Calculated properties

- initially bare Si$_{0.5}$Ge$_{0.5}$(100)-p(2×2) with buckled dimers after adsorption of 6.5 HF per nm², 1.23 nm² slab cell: r2SCAN+rVV10 (remark: a rebuilt layer, which a real surface needn't reach; from a provisional projection; one random arrangement of the alloy) mean ICOHP of the intact back bonds to Ge, Si after the modification (surface Ge bonded to 1 H of the added atoms) -5.23 eV
- amorphous-phase La$_2$Si$_2$O$_7$, one N2 molecule, energetically preferred site in one glass model, centered 2.59 Å from the nearest atom of the unperturbed network, closest approach N–O at 2.62 Å: rev-vdW-DF2 on r2SCAN+rVV10 geometries (remark: not checked against measurements; a learned potential made the glass; a lower site may be missing) E$_{sol}$ (vs. free gas, < 0 if bound) 0.21 eV
- O-vacancy–2H complex near the interface of an amorphous HfO$_2$ overlayer on monolayer WS$_2$, depth in a-HfO$_2$ = 1.1 Å, relative to interface 1: TASK (remark: one site in one model; a metastable level in HSE06; the same calculation in HSE06 missed its lab check) thermodynamic charge transition level ε(+1/0) relative to the valence band maximum of monolayer WS$_2$ 0.95 eV
- wurtzite Al$_{0.86}$B$_{0.14}$N(0001) thin film sandwiched between WSi$_2$(110) electrodes under short-circuit conditions, 8 cation planes thick, ordered alloy with zigzag chains of the rarer cation, tetragonal WSi2 strained to fit the film, single domain: TASK on r2SCAN+rVV10 geometries (remark: the same calculation in r2SCAN+rVV10 missed its lab check; an interface reacted; includes any change in the interface's bonding) electron barrier with polarization pointing away from the electrode minus that with it pointing toward the electrode 0.57 eV
- Ni$_2$Al$_3$ [P$\bar{3}$m1], one P atom captured by the Al monovacancy, energetically preferred site on the aluminum sublattice, phosphorus adjacent to 5 Ni and 6 Al: PBEsol on rescaled r2SCAN geometries (remark: not checked against measurements; includes the vacancy's move to another kind of site) E$_b$ of interstitial P to the vacancy (no ZPE, E$_b$ > 0 for attraction) 3.48 eV, E$_b$(P–vacancy) for interstitial P (positive = bound, incl. r²SCAN ZPE) 3.49 eV
- amorphous-phase GeSe$_2$, reaction Se-Se + HCl → Se-Cl + H-Se of one molecule with one Se-Se bond, at one 2.34 Å bond picked for a low transition state and for a low product, with the attacked Se bonded to 1 Se and 1 Ge, and the leaving Se to 1 Se and 1 Ge at an angle of 101° to the bond: r2SCAN on r2SCAN+rVV10 geometries (remark: barely checked against measurements; a learned potential made the glass; other bonds change too; probably about 0.2 eV too low, to judge by coupled cluster on molecules; the highest of 2 saddles; the attacked bond doesn't fully break) reaction barrier measured from the molecule's most stable state beside the bond 1.41 eV
- SiCl2F2 adsorbed on Ni/Si-terminated NiSi(010) (axes b < a < c): r2SCAN+rVV10//rev-vdW-DF2 (remark: the same calculation in rev-vdW-DF2 missed its lab check) adsorption energy ΔE$_{ads}$ (exothermic negative) -0.38 eV, formation energy with HF(g), SiH$_4$(g), HCl(g) and H$_2$(g) as reference species -4.80 eV
- SiH3SiH2 adsorbed on Si-terminated Mo3Si(110) precovered with 5.9 O per nm², 1.35 nm² cell: rev-vdW-DF2 (remark: this method missed its lab check on clean surfaces; the layer rearranges into a higher form than its reference, and a lower one may exist; an adsorbate has partly split) formation energy relative to SiH$_4$(g) and H$_2$(g) -1.65 eV, ΔΔE_ads vs. clean surface (positive = weaker binding) 0.29 eV
- amorphous oxide of In and Ga in the atomic ratio 1:5, Ga atom (bonded to 4 O; 2.33 Å from the defect) at interstitial H (charge +1; as a hydroxyl; nearest metals Ga at 2.3 Å, Ga at 2.5 Å, Ga at 2.6 Å, Ga at 3.0 Å and Ga at 3.2 Å): LAK on r2SCAN geometries (remark: such values missed their lab check; a learned potential made the glass) gallium-71 quadrupolar coupling C_Q -16.2 MHz
- Bi-doped ZnO (P63mc, 6.25% of Zn sites substituted, 2.6×10²¹ cm⁻³), neutral dopants in a periodic supercell, undoped r2SCAN lattice parameters, without SOC: TASK on r2SCAN geometries (remark: not checked against measurements; one dopant per cell can't show mixed charge states) number of conduction-band electrons per donor 1
- hexagonal La2O3 [P-3m1], Mn on La's site, charge 0, spin 2, about C1 symmetry: PBEsol on HSE06 geometries summed spin population Σρ(La) 0.05 electrons, summed spin population Σρ(Mn) 3.61 electrons, summed spin population Σρ(O) 0.34 electrons
- Cu(111) (clean surface), intact adsorbed GaF3, areal coverage of 1.14 per square nanometer: r2SCAN on r2SCAN+rVV10 geometries post-adsorption work function φ 6.23 eV
- HfF4(-111), reaction HfCl2* + 2 F* → Hf vacancy + HfF2Cl2(g) at a top Hf atom (originally bonded to 6 F), 1.78 nm² cell: HSE06-D3(BJ)//r2SCAN+rVV10 (remark: not checked against measurements) energy to desorb the etch product 2.80 eV
- HfN [Fm$\bar{3}$m], suspended (100)-oriented film, 2.93 nm in thickness,, number of atomic layers: 13, T: 300 K, transport axis: [001]: PBEsol on rescaled r2SCAN geometries (remark: not checked against measurements) Sharvin conductance per unit width with E$_F$ shifted by -0.2 eV 34.5 G₀/nm, Sharvin conductance per unit width with E$_F$ shifted by -0.1 eV 35.5 G₀/nm, Sharvin conductance per unit width with E$_F$ shifted by +0.1 eV 36.2 G₀/nm, Sharvin conductance per unit width with E$_F$ shifted by +0.2 eV 36.7 G₀/nm
- the gas-phase abstraction Ru(MeCp)2 + O → Ru(cyclo[C(CH2)CHCHCHCH])(MeCp) + OH: PW6B95-D3(BJ)//ωB97X-D3(BJ) (remark: the same calculation in ωB97M-V missed its lab check on activation energies; a lower saddle may exist) ΔH‡ (298 K, triplet path, vs. separated reactants) -8.4 kJ mol⁻¹
- amorphous In-Zn oxide (In:Zn = 1:5), Zn atom (bonded to 4 O; 3.18 Å from the defect) at an O vacancy (charge 0; the missing O was bonded to 1 In and 3 Zn; nearest metals Zn at 1.7 Å, Zn at 1.9 Å, Zn at 2.0 Å, In at 2.6 Å and Zn at 3.1 Å): r²SCAN (remark: not checked against measurements; a learned potential made the glass; it may ionize in a larger cell; with the core hole its sign may differ) ΔE$_B$(Zn 1s, initial state) with respect to the pristine-film Zn average -0.10 eV, defect-induced initial-state shift in the Zn 1s binding energy of the same atom -0.02 eV
- diamond cubic Si, C–Zn defect pair (C$_{i}$–Zn$_{Si}$), total magnetic moment 0 μB for q = 0 and 1 μB for q = -1, metastable configuration at q = -1: DD-r2SCAN (remark: it has rearranged away from the named sites; the same atoms are lower as another defect) charge-state transition level (0/-) referenced to the VBM 1.13 eV, charge-state transition level (0/-) under the CBM 0.02 eV
- hexagonal GeO$_2$, Mg dopant on a Ge site, charge +2, spin 2, about C1 symmetry, nucleus: Ge with 4 O at 1.74 to 1.80 Å, 1.8 Å from the atom with the most spin: r2SCAN on HSE06 geometries (remark: a lower, rearranged state exists; the ground state is unsure; the isotropic part lacks core polarization) isotropic hyperfine coupling A$_{iso}$ of the ⁷³Ge nucleus 6.57 MHz, ⁷³Ge anisotropic hf coupling A$_{aniso}$ (A∥ = A$_{iso}$ + 2A_aniso) 0.05 MHz
- chlorinated α-Al2O3(0001), with 5.1 terminal Cl and 5.1 bridging OH per nm², surface Cl atom (bonded to Al; accepting an H bond from O; 0.2 Å below the adsorbate-free surface's top heavy atom) beside the adsorbed product of the step O-H* + SiH(NMe2)3 → O-SiH(NMe2)2* + HNMe2, coverage 0.73 per nm²: PBEsol ΔSCF on r2SCAN+rVV10 geometries (remark: its lab check passed, but had no case like this; the product may have lower forms) Cl 2p3/2 binding energy (referenced to the vacuum level of the adsorbate-free surface, calibrated to one measured line) 205.19 eV
- Ni segregant at the O-terminated Cu(111)/SiO$_2$(0001) coincidence interface (SiO$_2$ as α-quartz), 1 solute per 0.66 nm², 4:1 surface unit cell match, twist angle 0°, SiO$_2$ strain 2.8% and 2.8%: r²SCAN (remark: not checked against measurements; an idealized interface, with no sites tried inside the SiO2) E$_{seg}$ at the most favorable segregation site, relative to a substitutional site in bulk Cu (negative if bound) -0.03 eV
- a-In–Ga–Zn–O with cation ratio In:Ga:Zn = 1:4:1, Ga atom (bonded to 5 O; 3.45 Å from the defect) at an O vacancy holding two H (charge 0; as two H on metals; the missing O was bonded to 1 In, 1 Ga and 1 Zn; nearest metals Ga at 1.7 Å, Zn at 2.1 Å, In at 2.3 Å, Ga at 3.3 Å and Ga at 3.7 Å): LAK on r2SCAN geometries (remark: such values missed their lab check; a learned potential made the glass) gallium-71 quadrupolar coupling C_Q 8.3 MHz
- wurtzite AlN [P63mc], Zn on Al's site, charge +1, spin 1, about Cs symmetry, nucleus: Al with 4 N at 1.88 to 1.89 Å, 3.74 Å from the atom with the most spin, mean of 2 alike: HSE aluminum-27 nuclear quadrupole coupling eQV_zz/h -2.00 MHz, quadrupolar asymmetry parameter η$_Q$ 0.58, net spin within the atom's Voronoi cell 0.003 electrons, local p-channel spin population (PAW-sphere projection) 0.002 electrons, d-orbital spin population in the atom's PAW sphere 0.003 electrons
- beta-Ga2O3 [C2/m], Ta on Ga's site, on the Ga site with 6 O neighbours at a mean 2.00 Å, net spin 0 μB at charge +2 and 1 μB at charge +1: r²SCAN (remark: one charge would lose its carrier to a band; from an extrapolated curve; such barriers missed their lab check, and real ones can be far lower) classical barrier to electron trapping by the defect in charge state +2, from configuration-coordinate curves 0.22 eV, activation barrier for capture of an electron at charge +2, Marcus model 0.23 eV
- zincite (ZnO), H–N defect pair (H$_{i}$–N$_{O}$), total magnetic moment 1 μB for q = +1 and 0 μB for q = 0, metastable configuration at q = 0: HSE06 + one-dimensional multiphonon theory (remark: the carrier changes its orbital on the way; one vibration describes it poorly; other routes probably dominate; such values missed their lab check badly, and real capture can be far faster) direct multiphonon electron capture cross-section at 300 K, charge state +1 5e-23 cm², direct multiphonon electron capture cross-section at 150 K, charge state +1 1.9e-23 cm², direct multiphonon electron capture cross-section at 450 K, charge state +1 2.1e-22 cm², electron capture coefficient C$_n$ at 300 K by direct multiphonon capture, initial charge state +1 1.2e-15 cm³/s, local Arrhenius activation energy of the electron-capture cross-section σ$_n$ at about 300 K, trap charge +1 before capture 0.07 eV
- α-quartz SiO$_2$(0001) slab with geminal silanols at 9.7 per nm², band of the Si-O stretch of OH bonded to Si (2 modes per cell) at the reacting site before the step O-H* + HfCl4 → O-HfCl3* + HCl, 1.4 nm² per periodic cell: r2SCAN+rVV10 (remark: such values missed their lab check in r2SCAN+rVV10) lowest harmonic frequency in the band 937 cm^-1, harmonic wavenumber of the highest mode in the band 947 cm^-1
- TiF$_4$* → TiF$_3$* + F* on the Al-terminated Al$_3$Ti(110) surface with 5.7 C$_2$H$_5$/nm² preadsorbed, slab cell with a surface area of 1.4 nm²: harmonic transition-state theory on RPBE//rev-vdW-DF2 (remark: the surface itself rearranges; the layer rearranges into a higher form than its reference, and a lower one may exist; an adsorbed state may be short-lived; the barrier may be too high, as the path starts above the reactants' lowest state; the saddle has no imaginary mode on a rigid slab; may be too fast, as any rise to the separated fragments isn't counted; the reactant is unbound in this method, so this means little) log10 of the forward rate constant in s⁻¹ at 200 °C 4.1, log10 of the forward rate constant in s⁻¹ at 300 °C 5.6, log10 of the forward rate constant in s⁻¹ at 400 °C 6.7
- Si-O bond-breaking step in the wet etch of SiF$_3$-OZr(OH)$_3$ (cluster model of Zr silicate) by aqueous F⁻, explicit solvation by 3 further H2O, 1 mol dm⁻³ etchant, by an associative mechanism: ωB97M-V/SMD//B3LYP-D4 (remark: this method missed its lab check; includes the metal's uptake of water; the metal may hold too few waters; forms with a further bridge, which can be much lower, were left out) relative Gibbs energy of the pre-reactive complex (25 °C, separated reactants as zero) -30.9 kJ mol⁻¹, ΔG$_{TS1}$ relative to the sum of the isolated reactants (Si–F bond making, T = 25 °C) -28.7 kJ mol⁻¹, relative Gibbs energy of intermediate 1 (adduct, 25 °C, separated reactants = 0) -51.0 kJ mol⁻¹, ΔG(TS2, 2 H transfers) vs. separated reactants at 25 °C -12.5 kJ mol⁻¹, Gibbs energy ΔG of the 2nd intermediate (addition complex) relative to the infinitely separated reactants at 25 °C -33.4 kJ mol⁻¹, Gibbs free energy of TS3 (Si–O bond formation with H transfer) relative to the separated reactants at 25 °C -15.3 kJ mol⁻¹
- the gas-phase abstraction Si(CH3)4 + CF3 → Si(CH2)(CH3)3 + CHF3: r2SCAN-D4//ωB97X-D3(BJ) ΔH of reaction at 298 K -14.7 kJ mol⁻¹
- gas-phase protolysis Ru(acac)2(CO)2 + HCl → Ru(acac)Cl(CO)2 + Hacac, Hacac: acetylacetone (enol), acac: acetylacetonate: transition-state theory with Eckart tunneling on ωB97M-V//ωB97X-D3(BJ) (ωB97X-V for some structures) (remark: this method missed its lab check on rates) decadic logarithm of the reaction rate constant in cm³ per molecule per second at 100 °C in the high-pressure limit -23.4, decadic logarithm of the reaction rate constant in cm³ per molecule per second at 200 °C in the high-pressure limit -21.3, decadic logarithm of the reaction rate constant in cm³ per molecule per second at 300 °C in the high-pressure limit -19.9, decadic logarithm of the reaction rate constant in cm³ per molecule per second at 400 °C in the high-pressure limit -18.9
- one W atom adsorbed on the Au(111) slab with an applied equibiaxial tensile strain of 3%: transition-state theory on RPBE with r2SCAN+rVV10's prefactor (remark: not checked against measurements; a lower site may have been missed; the adatom is metastable, as it's lower once it enters or rearranges the surface; the prefactor is assumed, and may be tenfold off; only a scale, as the barrier is under 3 kT) rate per path of the adatom exchange mechanism with a surface-layer atom at 25 °C 2.7e+12 s⁻¹, rate per path of the adatom exchange mechanism with a surface-layer atom at 100 °C 2.8e+12 s⁻¹, rate per path of the adatom exchange mechanism with a surface-layer atom at 250 °C 2.9e+12 s⁻¹, rate per path of the adatom exchange mechanism with a surface-layer atom at 400 °C 3e+12 s⁻¹
- gaseous BCl2(PH3), name: dichloro(phosphine)boron: G0W0@ωB97X-D3(BJ)//ωB97X-D3(BJ) (remark: not checked against measurements) ionisation energy of occupied level 1, counted from the highest, degenerate levels grouped 6.7 eV, ionisation energy of occupied level 2, counted from the highest, degenerate levels grouped 11.3 eV, ionisation energy of occupied level 3, counted from the highest, degenerate levels grouped 11.6 eV, ionisation energy of occupied level 4, counted from the highest, degenerate levels grouped 12.3 eV, ionisation energy of occupied level 5, counted from the highest, degenerate levels grouped 12.8 eV, ionisation energy of occupied level 6, counted from the highest, degenerate levels grouped 13.8 eV
- oxygen interstitial near the interface between orthorhombic Hf$_{0.5}$Zr$_{0.5}$O$_2$(100) and amorphous SiO$_2$, 0.4 Å into the orthorhombic Hf0.5Zr0.5O2 from interface 2, bonded to 1 Hf + 1 Si + 1 Zr at charge +2, bonded to 1 Hf + 1 Si + 1 Zr at charge -2: HSE (remark: one site in one model; the defect moves or rebonds away from this site; this method missed its lab check) thermodynamic transition level ε(0/-2) relative to the valence band maximum of amorphous SiO$_2$ 2.87 eV, E$_{CBM}$(a-SiO$_2$) − ε(0/-2) 4.60 eV